DFT results

atomic H adsorbed on Ru(0001) precovered with 5.9 C2H5 per nm², 1.02 nm² cell by RPBE//rev-vdW-DF2 (remark: the same calculation in rev-vdW-DF2 missed its lab check on clean surfaces) → formation energy E<sub>f</sub> with respect to gaseous H<sub>2</sub> -0.46 eV, change in adsorption energy relative to the clean surface (positive = weaker binding) 0.01 eV
the aqueous cleavage of the Ge-H bond of Ge(SiH3)(OH)2-H (a cluster model of SiGe) by F⁻, 3 further explicit waters, etchant at 1 mol/L, an alternative to the lowest path found, associative path by DLPNO-CCSD(T)/CBS//B3LYP-D4 plus ωB97M-V/SMD solvation (remark: this method missed its lab check; ωB97M-V's barriers for Ge and SiGe are far above those from measured etch rates) → largest free energy barrier at 25 °C measured from the reactants or any preceding minimum 158.8 kJ mol⁻¹
reaction 5 Ta(CH3)3Cl2(g) + 32 SiHCl3(g) → Ta5Si3(s) + 15 SiCl3CH3(g) + 14 SiCl4(g) + 27/2 H2(g) + 5 HCl(g) by RPBE//rev-vdW-DF2 (remark: this method missed its lab check, putting depositions too far uphill) → reaction energy from total electronic energies -9.56 eV, reaction free energy at 200 °C with each gas at 1 bar -12.84 eV, reaction free energy at 300 °C with each gas at 1 bar -13.47 eV, reaction free energy at 400 °C with each gas at 1 bar -14.10 eV
the aqueous cleavage of the Si-O bond of SiF3-OSi(OH)3 (a cluster model of SiO2) by water (helped by ethylenediamine), 3 further explicit waters, etchant at 1 mol/L, an alternative to the lowest path found, associative path by LC-ωPBE-D3(BJ)/SMD//B3LYP-D4 (remark: this method missed its lab check) → largest free energy barrier at 25 °C measured from the reactants or any preceding minimum 41.1 kJ mol⁻¹
H at an interstitial site in amorphous In-Zn oxide (In:Zn = 2:1 at. ratio), mean over sites by HSE06 + transition-state theory with r2SCAN prefactors (remark: a learned potential made the glass; not checked against measurements) → log10(k/s⁻¹) for the lowest-barrier proton transfer between O atoms at 100 °C, q = +1 4.5, log10(k/s⁻¹) for the lowest-barrier proton transfer between O atoms at 250 °C, q = +1 6.9, log10(k/s⁻¹) for the lowest-barrier proton transfer between O atoms at 400 °C, q = +1 8.1
Br⁻ formation from gaseous VBr<sub>2</sub> by electron-induced ion-pair dissociation, leaving VBr⁺ by r2SCAN-D4//ωB97X-D3(BJ) (remark: not checked against measurements; an electronic state is unsure) → thermodynamic threshold energy at 0 K 8.20 eV
adsorbate-free monoclinic HfO<sub>2</sub>(-111) surface, ordered monolayer of the thiol C12H23F3S (R-SH → RS* + H*, R = 12,12,12-trifluorododecyl, H* on a surface anion), 4.58 molecules per nm², 2 per cell by rev-vdW-DF2 (remark: protons moved, so the layer isn't quite the equation's product) → number of tail bonds in the gauche conformation 0 per cell, mean count of surface attachment bonds 1 per molecule, average length of the bonds between the molecule's sulfur and surface hafnium 2.76 Å
platinum (111) surface, bare before adsorption, with 3.7 × 10¹⁴ O atoms/cm² adsorbed, removal of one surface atom as Pt(g), 0.80 nm² cell by rev-vdW-DF2//r2SCAN+rVV10 (remark: not checked against measurements; an upper bound) → lowest removal energy found among the sites, with any ligands supplied by the surface 6.73 eV